* gas-phase addition of HBr to MoO₂Cl₂ to form MoO(OH)BrCl₂: ωB97M-V//ωB97X-D3(BJ) (remark: not checked against measurements) enthalpy barrier at 298 K with respect to the free reactants on the singlet potential energy surface 60.2 kJ mol⁻¹
* oxidative addition reaction RhCl(CO) + PH₃ → RhH(PH₂)Cl(CO) in the gas phase: CCSD(T)//ωB97X-D3(BJ) (remark: the same calculation in ωB97M-V missed its lab check on activation energies; its basis overbinds saddles with such heavy atoms, so the barrier is probably too low) enthalpy barrier at 298 K with respect to the free reactants on the singlet potential energy surface -89.0 kJ mol⁻¹
* protonolysis channel of the gas-phase IrCl₃ + HN(CH₃)₂ reaction leading to Ir(N(CH₃)₂)Cl₂ + HCl: r²SCAN-D4//ωB97X-D3(BJ) (remark: the same calculation in ωB97M-V missed its lab check on activation energies; strong spin-orbit coupling is left out) enthalpy barrier at 298 K with respect to the free reactants on the singlet potential energy surface 4.8 kJ mol⁻¹
* gas-phase addition of HBr to OsO₄ to form OsO₃(OH)Br: ωB97M-V//ωB97X-D3(BJ) (remark: not checked against measurements) enthalpy barrier at 298 K with respect to the free reactants on the singlet potential energy surface 86.2 kJ mol⁻¹
* gas-phase oxidative addition IrCp + H2O → IrHCp(OH): ωB97M-V//ωB97X-D3(BJ) (remark: this method missed its lab check on activation energies; strong spin-orbit coupling is left out) ΔH‡(298 K) relative to separated reactants on the triplet surface -30.6 kJ mol⁻¹
* the gas-phase oxidative addition CoCl2 + SiH2Cl2 → Co(SiH2Cl)Cl3: PBE0-D3(BJ)//ωB97X-D3(BJ) (remark: the same calculation in ωB97M-V missed its lab check on activation energies) activation enthalpy at 298 K (from separated reactants, sextet path) 350.8 kJ/mol
* oxidative addition of HF to Rh(acac)(CO) to form RhH(acac)F(CO) in the gas phase, acac: acetylacetonate: ωB97M-V//ωB97X-D3(BJ) (remark: this method missed its lab check on activation energies) enthalpy barrier at 298 K with respect to the free reactants on the singlet potential energy surface 16.9 kJ mol⁻¹
* protonolysis reaction WOF₃I(g) + HI(g) → WOF₂I₂(g) + HF(g): PBE0-D3(BJ)//ωB97X-D3(BJ) (remark: the same calculation in ωB97M-V missed its lab check on activation energies) enthalpy barrier at 298 K with respect to the free reactants on the singlet potential energy surface 41.4 kJ mol⁻¹